Calculations on ZrZnAlIn (Pmmm, No. 47) with DFT-LDA (remark: doubtful: it includes the strain energy of another functional's geometry) yield an excess enthalpy over a mechanical mixture of P4/mmm ZrZnAl2 and P4/mmm ZrZnIn2 of 18.26 meV per atom.